{"compound": "Zr2Cu3Al", "space_group": "Fmmm", "method": "r²SCAN", "remark": "doubtful", "near-Fermi-level density of states (DOS, window half-width ≈ 0.4 eV) [states/eV per atom]": 0.570}